Computed values

GGA-PBEsol gives the (100) surface of InPO4 [I-4] (5.2 Å film) an average nearest-neighbour interatomic distance of 1.642 Å, a film thickness (nucleus to nucleus) of 3.032 Å and a shortest interatomic distance d$_{min}$ of 1.533 Å.

r²SCAN gives Zn$_4$Ag(001) [C2/m] (16.5 Å film) a surface energy σ of 0.92 J/m².